DFT results

According to r2SCAN meta-GGA, the (111) facet of Ca<sub>3</sub>Pt<sub>2</sub>Ga<sub>2</sub> [Pbcm, orthorhombic] has a surface energy of 0.91 J/m².
At the r2SCAN+U level, Mo<sub>2</sub>(PO<sub>4</sub>)<sub>3</sub> [P1, triclinic] shows a volume of 13.9 Å³ per atom.
According to HSE06 hybrid DFT, Tl2Se3 [P61] has a theoretical least direct gap of 0.60 eV and a theoretical band gap with spin-orbit coupling of 0.54 eV.
According to r2SCAN meta-GGA, Ti2Co11 [R-3m] has a bulk modulus of 189 GPa.
According to a fit to the RPA's screening (on r2SCAN's bands), BaBi<sub>2</sub>O<sub>4</sub> [C2/m, monoclinic] has an inverse range of the screening of 1.23 Å⁻¹.
At the r2SCAN meta-GGA level, InVO4 [Cmcm] shows a depth of the self-trapped electron's level of 1.41 eV, an electron self-trapping energy of 0.50 eV and a self-trapping energy of an electron on a metal or metalloid of 0.50 eV.
According to r2SCAN meta-GGA, LaNi3Rh2 [Cmmm] has a density of 9.45 g/cm³, an energy above competing phases of 36 meV/atom, a cohesive energy of 5.12 eV/atom and a states at Fermi level of 1.00 per eV per atom.
According to r2SCAN+U, delafossite silver iron oxide [R-3m, rhombohedral] has a density of 6.51 g/cm³ and an energy above competing phases of -30 meV/atom. Measurements on it find a density of 6.39 g/cm³ (delafossite, single crystal, Berman balance in toluene).
At the r2SCAN meta-GGA level, Sr<sub>2</sub>PdIn<sub>3</sub> [Cm, monoclinic] shows a density of 6.26 g/cm³, an energy above competing phases of 23 meV/atom, a cohesive energy of 3.13 eV/atom and a states at Fermi level of 0.32 per eV per atom.
According to r2SCAN meta-GGA, Mo<sub>5</sub>Be<sub>2</sub>B<sub>4</sub> [Cmmm, orthorhombic] has a net moment of 0.00 μB per atom.
According to the study of adsorption in HSE06+D4 (starting from r2SCAN+rVV10's structures), the (112) facet of ordered InAs<sub>0.5</sub>P<sub>0.5</sub> [P-4m2, tetragonal] has an adsorption energy of H by HSE06+D4 of 0.26 eV.
At the rev-vdW-DF2 level, Bi2SiSe4 [R-3m] shows a net moment of 0.00 μB per atom.
At the r2SCAN+rVV10 level, Pd<sub>4</sub>GeSb [Pnma, orthorhombic] shows a net moment of 0.00 μB per atom.
According to r2SCAN+rVV10, Cs2Na2As [R-3m] has a volume of 48.6 Å³ per atom.
At the r2SCAN meta-GGA level, clinopyroxene MgGeO3 [C2/c] shows an electronic permittivity of 3.17, a lowest optical vibration at Γ of 120 cm⁻¹ and a highest vibration at Γ, with the longitudinal shift of 900 cm⁻¹.
At the rev-vdW-DF2 level, CdAlSbTe [Pmn2<sub>1</sub>, orthorhombic] shows a density of 5.02 g/cm³ and an energy above competing phases of 4 meV/atom.